{"formula": "PbBiVO5 (lead bismuth vanadium oxide)", "sg": "P-1", "xc": "M06-SX", "calculated smallest direct gap [eV]": 4.561}
{"formula": "Na2AgCl3", "sg": "Immm", "case": "+2% biaxial strain in the (001) plane", "xc": "hybrid DFT (HSE06)", "calculated smallest direct gap [eV]": 4.430, "energy relative to the unstrained cell [meV/atom]": 2.600, "mean in-plane stress, positive in tension [GPa]": 0.917}
{"formula": "AuBiOSe", "sg": "Cmme", "xc": "DFT (r2SCAN)", "remark": "doubtful: the gap is so narrow that the bands may be crossed or inverted", "calculated smallest direct gap [eV]": 0.646}
{"formula": "Al3As2Sb", "sg": "I-4m2", "case": "-4.5% biaxial strain in the (001) plane, other dimensions held", "xc": "DD-r²SCANH", "calculated smallest direct gap [eV]": 2.092}
{"formula": "MgCd2Zn2S5 (magnesium cadmium zinc sulfide)", "sg": "Imm2", "case": "ε_biax = +1% in the (001) plane, all other strains zero", "xc": "hybrid DFT (HSE06)", "calculated smallest direct gap [eV]": 2.701, "energy relative to the unstrained cell [meV/atom]": 1.915, "mean in-plane stress, positive in tension [GPa]": 1.327}
{"formula": "AgTl3P2Se2", "sg": "P-4m2", "xc": "hybrid DFT (HSE06)", "remark": "doubtful: the run may have ended in a false, metastable or unconverged electronic or spin state", "calculated smallest direct gap [eV]": 0.152}
{"formula": "half-Heusler TiPtGe", "sg": "F-43m", "case": "-0.8% biaxial strain in the (001) plane", "xc": "AM05", "calculated smallest direct gap [eV]": 1.789}
{"formula": "NbCoSi", "sg": "F-43m", "case": "+1.5% uniaxial strain along [111]", "xc": "rSCAN", "calculated smallest direct gap [eV]": 1.358}
{"formula": "Ga2Si2O7", "sg": "Fd-3m", "case": "at the lattice parameters of In2Si2O7", "xc": "DFT-PBEsol", "calculated smallest direct gap [eV]": 1.323}
{"formula": "Na2PbGeSe4", "sg": "Cm", "case": "+0.75% biaxial strain in the (010) plane", "xc": "DFT (r2SCAN)", "calculated smallest direct gap [eV]": 1.840}
{"formula": "AuAlS2 (gold aluminum sulfide)", "sg": "R-3m", "xc": "HSE06+D3(BJ)", "calculated smallest direct gap [eV]": 3.031, "hole mass (harmonic mean over directions) [m_e]": 0.575}
{"formula": "ordered Si0.5Ge0.375Sn0.125", "sg": "Cm", "case": "(001) plane strained biaxially by -2%", "xc": "hybrid DFT (HSE06)", "remark": "doubtful", "calculated smallest direct gap [eV]": 0.819}
{"formula": "Na2InGaSe4 (sodium indium gallium selenide)", "sg": "I-42m", "xc": "hybrid DFT (HSE06)", "calculated smallest direct gap [eV]": 1.911}
{"formula": "ZnTa2O6 (zinc tantalum oxide)", "sg": "Imm2", "lab value": "ZnTa2O6 (Pbcn): band gap 4.36 eV", "xc": "hybrid DFT (HSE06)", "calculated smallest direct gap [eV]": 4.539, "hole mass (harmonic mean over directions) [m_e]": 1.475}
{"formula": "FrRb2TaO4 (francium rubidium tantalum oxide)", "sg": "I-42m", "case": "(001) plane strained biaxially by -1%", "xc": "hybrid DFT (HSE06)", "calculated smallest direct gap [eV]": 4.849}
{"formula": "Ga3InP3As", "sg": "Amm2", "case": "+1% [001] uniaxial strain, lateral dimensions fixed", "xc": "hybrid DFT (HSE06)", "calculated smallest direct gap [eV]": 1.629, "energy relative to the unstrained cell [meV/atom]": 0.853, "uniaxial stress, positive in tension [GPa]": 1.219}